{"formula": "OH-terminated bixbyite In2O3(111) with a bridging OH density of 3.4 nm⁻²", "case": "surface In atom (bonded to 5 O, and to Cl of the adsorbate; 1.3 Å below the adsorbate-free surface's top heavy atom) beside reacted HfCl4 (split into Cl3Hf (on In and O) and Cl (on In)), areal coverage of 0.56 per square nanometer", "xc": "HSE06 ΔSCF on r2SCAN+rVV10 geometries", "remark": "its lab check passed, but had no case like this; other products may be lower", "core-level In 3d5/2 binding-energy shift (relative to the substrate's own line) [eV]": 0.49}